Compound; Case; Functional; Remark; Segregation energy from its most stable form, off the lattice sites beside an empty Co site, in bulk CoSi2 (negative if bound) (most stable site) [eV]
Si-terminated CoSi2(111)/Ta-terminated TaN(0001) (WC type) coincidence interface with W on the Co site; one solute atom per 0.86 nm², matched at 7:12 surface cells, rotated by 10.9°, TaN strained by -2.2% and -2.2%; r²SCAN; "not checked against measurements; an idealized interface, with no sites tried inside the TaN"; -1.73